First-principles data

| crystal | symmetry | case | theory | result | observed |
|---|---|---|---|---|---|
| ordered HfS0.75Se1.25 | Pm, monoclinic | - | r2SCAN+D3(BJ) | lattice constant a 6.399 Å; lattice constant b 3.699 Å; lattice constant c 12.18 Å | - |
| SrBaGe3 | Cmcm, orthorhombic | - | r2SCAN meta-GGA | lattice constant a 4.927 Å; lattice constant b 27.45 Å; lattice constant c 4.222 Å; density 5.151 g/cm³; mean distance to the nearest neighbour 2.900 Å; shortest distance between two atoms 2.527 Å | - |
| ReSeTe | F-43m, cubic | - | r2SCAN meta-GGA | lattice constant a 10.29 Å; density 9.580 g/cm³; mean distance to the nearest neighbour 2.574 Å; shortest distance between two atoms 2.445 Å | - |
| FeLaSi2 | Cmcm, orthorhombic | - | DFT (PBEsol) | lattice constant a 4.116 Å; lattice constant b 16.94 Å; lattice constant c 4.016 Å; density 5.952 g/cm³; mean distance to the nearest neighbour 2.499 Å; shortest distance between two atoms 2.249 Å | - |
| strontium stannate (SrSnO3) | Cmcm, orthorhombic | - | HSE06 hybrid DFT | lattice constant a 3.181 Å; lattice constant b 10.78 Å; lattice constant c 7.686 Å; density 6.406 g/cm³; mean distance to the nearest neighbour 2.162 Å; shortest distance between two atoms 2.051 Å | SrSnO3 (perovskite, Pnma): density 6.434 g/cm³ (from unit-cell volume) |
| ordered MoSe0.5S1.5 | - | two-dimensional crystal | HSE06 hybrid DFT | lattice constant a 3.181 Å; lattice constant b 5.505 Å; mean distance to the nearest neighbour 2.405 Å; height between the outermost atoms 3.245 Å; mean distance from S to its 3 nearest neighbours 2.388 Å | - |
| ZnIn2SnSb4 | I-42m | - | r2SCAN meta-GGA | lattice constant a 6.432 Å; lattice constant c 12.91 Å; density 5.599 g/cm³; mean distance to the nearest neighbour 2.726 Å; shortest distance between two atoms 2.661 Å | - |
| GaCdGd | P31m, trigonal | - | DFT (PBEsol) | lattice constant a 7.199 Å; lattice constant c 4.360 Å | - |
| CdSc2Se4 | I41/amd, tetragonal | Mn-for-Sc substitution, on 1 of 8 sublattice sites | DFT (PBEsol) | lattice constant a 7.878 Å; lattice constant c 11.07 Å; mean distance from the doped site to its 6 nearest neighbours 2.564 Å; change in volume per atom -1.373 % | - |
| spinel nickel germanate | - | Sn-for-Ni substitution, x_Sn = 6.25% | r2SCAN meta-GGA | lattice constant a 8.286 Å; mean distance from the doped site to its 6 nearest neighbours 2.092 Å; change in volume per atom 2.351 % | - |
| Ru2NbTi | P4/mmm, tetragonal | - | r2SCAN meta-GGA | lattice constant a 3.075 Å; lattice constant c 12.75 Å | - |
| Mo2WSe6 | - | two-dimensional crystal | DFT (PBEsol) | lattice constant a 3.268 Å; lattice constant b 16.98 Å; height between the outermost atoms 3.338 Å | - |